Calculated properties

[r2SCAN] EuSb2O4Cl [P4/mmm]: E_f = -2.0 eV/atom
[r2SCAN] W2Ir9Pt [P4/mmm]: E_f = -0.2 eV/atom
[r2SCAN] CrPd4Au3 [Pmma]: E_f = -0.1 eV/atom
[r2SCAN] Pd2In2Bi [P4/mbm]: E_f = -0.3 eV/atom